Ga3AlP4 [P-43m], interstitial Zn, an ordered alloy; DD-RSH-CAM (remark: the guest may have taken a host atom's site); distance from the Zn atom to its nearest neighbour, P (charge 0) 2.26 Å
diffusion of the Si self-interstitial along the coincidence interface of tetragonal MoSi2(110) with Si-terminated 3C-SiC(111), matched at 4:9 surface cells, rotated by 0.1°, SiC strained by -2% and -2.3%; DFT (PBEsol) (remark: the same calculation in r2SCAN missed its lab check; an idealized interface); migration barrier in the easiest direction minus the bulk's, plus the segregation energy -2.15 eV
amorphous ternary oxide containing indium and zinc in a mole ratio of 1 to 5, O atom (bonded to 1 In and 3 Zn; 3.01 Å from the defect) at an O vacancy (charge 0; the missing O was bonded to 2 In and 2 Zn; nearest metals In at 1.5 Å, Zn at 2.0 Å, In at 2.5 Å, Zn at 2.5 Å and Zn at 3.3 Å); DFT (r2SCAN) (remark: such values missed their lab check; a learned potential made the glass; includes a lasting rearrangement of the glass); quadrupole coupling C_Q of ¹⁷O -2.20 MHz; field-gradient asymmetry η 0.60
alpha-GaN, cadmium–zinc defect pair (CdGa–ZnGa), net magnetization 1 μB (q = -1), 0 μB (q = -2), metastable geometry for q = -2; DD-r2SCAN + one-dimensional multiphonon theory with HSE06 coupling (remark: the pair isn't bound at some charges; from an extrapolated curve; other routes probably dominate; such values missed their lab check badly, and real capture can be far faster); direct multiphonon capture cross-section at 300 K (hole capture at charge -2) 6.2e-19 cm²
Ge segregant at the N-terminated Ru(0001)/TiN(111) coincidence interface, interfacial solute density of one atom per 1.01 nm², 16:13 surface cells in coincidence at 13.9°, TiN side strained by 0.3% and 0.3%; DFT (r2SCAN) (remark: not checked against measurements; an idealized interface, with no sites tried inside the TiN); free-surface segregation energy from a substitutional site in bulk Ru (negative if bound) (solute on the Ru fracture surface) -1.64 eV
O interstitial near the interfaces of a HfO2/SiO2/Si(110) gate stack, 1.6 Å into the amorphous HfO2 from interface 3, the second interface of SiO2 with HfO2, bonded to 2 Hf + 1 O at charge 0, bonded to 3 Hf at charge -2; DFT (r2SCAN) (remark: one site in one model; one charge is only metastable; the defect moves or rebonds away from this site; its depth differs with its charge; the same calculation in HSE06 missed its lab check); transition level above valence band of Si (-1/-2) -1.30 eV
4H-SiC [P63mc], Mg on Si's site next to Mg on Si's site, 4H polytype, charge 0, spin 2, on the hexagonal site of Si and the quasi-cubic site of Si, about C1 symmetry, nucleus: C with 3 Si at 1.84 to 1.85 Å and 1 Mg at 2.11 Å, 3.25 Å from the atom with the most spin; r2SCAN on HSE06 geometries (remark: a state with opposed spins is lower; the ground state is unsure); net spin on the atom (in its Voronoi cell) 0.250 electrons
amorphous ternary oxide containing indium and gallium in a mole ratio of 1 to 2, O atom (of a hydroxyl; neighbours Ga at 1.86 Å (which has 4 O), In at 2.26 Å (5 O); H at 0.986 Å; 0.99 Å from the defect) at interstitial H (charge -1; as a hydroxyl; nearest metals Ga at 2.4 Å, In at 2.7 Å, Ga at 2.8 Å, Ga at 3.1 Å and Ga at 3.2 Å); LAK ΔSCF on r2SCAN geometries (remark: a learned potential made the glass; metals trap two of the electrons, and in HSE06 such forms are almost never as stable as charge +1; includes a lasting rearrangement of the glass; without the cell's charged background, about 0.2 eV higher per unit of positive charge); core-level O 1s binding-energy shift (relative to its element's mean in the defect-free film) 0.76 eV